Relaxed structures from a DFT study of interstitial N at the coincidence interface of RuAl(110) with O-terminated α-quartz SiO2(0001)

They can include metastable forms and reference structures, such as a clean host or a free molecule. Learned potentials proposed many of the starting structures, and made any amorphous part.

A slab (Al66NO72Ru66Si30, net moment 1.6 μB), relaxed in r2SCAN with the first 38 atoms held:
235
Lattice="0 8.4365 0 -14.9137 0 0 0 0 36.77" pbc="T T F"
Si -7.204 1.386 15.148
Si -12.244 1.448 15.185
Si -4.684 5.603 15.159
Si -9.737 5.685 15.162
Si -14.626 5.866 15.25
Si -2.287 1.564 15.309
O -5.94 1.934 15.997
O -3.353 5.96 16.013
O -13.342 0.714 16.137
O -10.944 1.733 16.104
O -10.786 4.905 16.141
O -5.75 5.009 16.231
O -13.321 6.007 16.181
O -8.534 6.11 16.173
O -8.107 0.61 16.287
O -1.005 1.626 16.315
O -3.445 1.168 16.419
O -0.766 5.387 16.441
Al -2.356 5.418 17.439
Al -5.171 1.172 17.478
Al -14.395 1.254 17.497
Ru -10.044 3.383 17.598
Ru -6.549 3.363 17.613
Al -11.093 0.989 17.743
Al -8.234 5.227 17.739
Al -11.251 5.661 17.727
Ru -9.485 7.542 17.656
Ru -12.856 7.611 17.681
Ru -3.693 7.573 17.708
Al -8.305 1.555 17.815
Ru -0.801 3.388 17.809
Al -14.129 5.356 17.78
Ru -6.838 7.683 17.772
Al -2.236 1.227 17.909
Ru -3.743 3.349 17.896
Al -5.337 5.646 17.859
Ru -0.823 7.485 17.901
Ru -12.723 3.238 17.984
O -13.851 2.838 6.516
O -3.94 2.79 6.52
O -1.363 6.989 6.505
O -8.907 2.719 6.586
O -11.407 6.955 6.597
O -6.419 6.984 6.592
O -14.807 1.983 7.496
O -4.861 2.013 7.595
O -12.311 6.102 7.625
O -2.321 6.217 7.552
O -9.785 1.904 7.669
O -7.321 6.194 7.673
Si -13.894 3.189 8.094
Si -8.885 3.176 8.137
Si -3.903 3.24 8.072
Si -6.386 7.439 8.143
Si -1.37 7.437 8.057
Si -11.425 7.354 8.165
O -2.024 0.366 8.549
O -9.603 4.503 8.648
O -4.53 4.609 8.582
O -12.162 0.229 8.694
O -7.047 0.357 8.651
O -14.597 4.505 8.655
O -2.671 2.877 9.045
O -12.681 2.799 9.082
O -7.62 2.885 9.101
O -10.179 7.028 9.141
O -5.139 7.108 9.112
O -0.158 7.074 9.058
Si -2.125 1.498 9.686
Si -14.579 5.692 9.74
Si -4.608 5.717 9.746
Si -12.166 1.428 9.769
Si -7.103 1.506 9.776
Si -9.632 5.644 9.784
O -10.678 1.659 10.346
O -13.098 5.897 10.349
O -0.686 1.807 10.356
O -8.163 5.87 10.413
O -3.164 5.987 10.425
O -5.652 1.749 10.45
O -3.145 0.978 10.831
O -8.156 1.051 10.916
O -5.642 5.191 10.875
O -13.168 1.052 10.992
O -10.643 5.182 10.966
O -0.664 5.326 10.961
Si -4.582 1.187 11.531
Si -9.639 1.252 11.516
Si -7.1 5.387 11.538
Si -14.644 1.339 11.579
Si -12.116 5.461 11.561
Si -2.138 5.508 11.582
O -5.074 8.215 12.143
O -0.335 0.001 12.245
O -7.546 3.987 12.212
O -2.606 4.081 12.176
O -10.071 8.3 12.213
O -12.646 4.135 12.306
O -9.653 2.457 12.591
O -12.093 6.668 12.632
O -4.419 2.253 12.74
O -14.619 2.487 12.719
O -7.03 6.534 12.671
O -2.111 6.603 12.781
Si -8.616 3.459 13.312
Si -3.534 3.455 13.337
Si -6.039 7.633 13.307
Si -11.106 7.739 13.321
Si -13.642 3.555 13.438
Si -1.216 7.783 13.425
O -6.902 0.408 13.913
O -11.974 0.524 13.895
O -4.506 4.581 13.928
O -9.375 4.741 13.912
O -14.522 4.74 14.098
O -2.161 0.431 14.164
O -7.92 2.687 14.529
O -5.181 6.995 14.503
O -10.321 7.054 14.542
O -12.827 2.853 14.633
O -2.597 2.951 14.567
O -0.221 7.22 14.565
Ru -12.732 1.353 19.648
Ru -6.721 1.248 19.701
Ru -3.726 5.443 19.713
Ru -9.726 5.492 19.737
Ru -0.83 5.543 19.742
Ru -0.732 1.233 19.794
Ru -9.74 1.259 19.776
Ru -3.823 1.293 19.782
Al -8.247 3.377 19.759
Al -5.328 3.402 19.85
Ru -12.698 5.442 19.76
Ru -6.783 5.499 19.777
Al -11.22 7.584 19.754
Al -5.24 7.585 19.803
Al -14.316 3.423 19.93
Al -11.104 3.402 19.914
Al -2.229 3.353 19.896
Al -14.137 7.594 19.856
Al -8.261 7.598 19.861
Al -2.347 7.639 19.882
Al -8.214 1.248 21.872
Al -14.185 1.266 21.916
Al -11.241 1.277 21.887
Al -5.294 1.278 21.906
Al -2.281 1.259 21.89
Ru -12.708 3.38 21.93
Ru -9.695 3.366 21.946
Ru -6.784 3.385 21.898
Ru -3.781 3.371 21.919
Al -14.213 5.491 21.892
Al -11.205 5.477 21.897
Al -8.26 5.505 21.9
Al -5.25 5.477 21.873
Al -2.29 5.494 21.911
Ru -12.692 7.592 21.896
Ru -9.749 7.601 21.914
Ru -6.74 7.587 21.927
Ru -3.795 7.597 21.925
Ru -0.781 7.594 21.914
Ru -0.793 3.375 21.97
Ru -12.715 1.243 24.026
Ru -9.73 1.27 24.008
Ru -6.761 1.269 24.015
Ru -3.772 1.269 24.001
Ru -0.791 1.264 24.016
Al -14.16 3.372 24.043
Al -11.229 3.37 24.041
Al -5.303 3.375 24.009
Al -2.287 3.38 24.023
Ru -12.717 5.498 24.022
Ru -9.732 5.468 24.03
Ru -6.752 5.483 24.011
Ru -3.782 5.491 24.009
Ru -0.78 5.491 24.009
Al -14.22 7.594 24.021
Al -11.212 7.588 24.026
Al -8.261 7.589 24.038
Al -2.277 7.594 24.028
Al -8.226 3.373 24.055
Al -5.263 7.598 24.053
Al -11.216 1.257 26.047
Al -8.272 1.218 26.074
Al -14.23 1.288 26.097
Al -5.244 1.263 26.101
Al -2.29 1.263 26.117
Ru -3.802 3.388 26.064
Ru -0.759 3.38 26.106
Al -14.223 5.465 26.097
Al -11.222 5.474 26.059
Al -8.241 5.51 26.084
Al -5.255 5.503 26.103
Al -2.27 5.511 26.093
Ru -6.844 3.362 26.227
Ru -12.778 7.59 26.215
Ru -6.758 7.601 26.155
Ru -3.743 7.611 26.153
Ru -0.739 7.602 26.201
Ru -12.625 3.368 26.262
Ru -9.689 3.366 26.268
Ru -9.833 7.576 26.257
Al -2.309 3.381 27.977
Ru -12.681 1.334 28.138
Al -5.195 3.439 28.084
Ru -12.679 5.394 28.145
Ru -9.778 1.19 28.181
Ru -6.778 1.302 28.17
Al -14.339 3.377 28.243
Ru -9.738 5.516 28.175
Ru -6.744 5.476 28.226
Al -5.243 7.621 28.201
Ru -0.819 1.264 28.274
Ru -3.717 5.515 28.311
Ru -0.81 5.508 28.27
Al -8.166 7.603 28.26
Al -2.26 7.627 28.263
Ru -3.804 1.306 28.381
Ru -14.086 7.583 28.425
Ru -10.928 3.361 28.535
Ru -11.498 7.579 28.454
Ru -8.341 3.355 28.622
Al -14.15 1.176 30.143
N -7.075 2.289 30.112
Al -5.271 5.441 30.11
Al -14.138 5.528 30.146
Al -5.318 1.721 30.182
Al -2.218 2.001 30.214
Ru -12.767 3.346 30.209
Al -2.214 4.785 30.212
Al -8.237 5.592 30.187
Al -8.412 1.062 30.295
Al -11.278 1.218 30.29
Al -11.245 5.442 30.282
Ru -9.802 7.534 30.257
